{"compound": "Al2 Ga1 Mg1 (111) surface", "space_group": "No. 123", "method": "r²SCAN+rVV10", "workfunction [eV]": 3.95}